r²SCAN predicts that Cs6Sn2BiSb5 (P1) has an energy of mixing from Cs3SnSb3 and Cs3SnBi3 in the Cm structure of -3.116 meV/atom.